{"formula": "t-phase Hf₀.₅Zr₀.₅O₂ (P42/nmc) with 12.5% La (cation-site basis) and 3.12% compensating O vacancies (O-site basis)", "case": "clamped to the polar phase's (001) plane at -2% biaxial strain, in its own lowest orientation, one quasi-random Hf14Zr14La4O62 cell", "xc": "r²SCAN+rVV10", "remark": "the tetragonal cell is distorted, and is tetragonal only on average", "average Bader charge of Zr [e]": 2.69}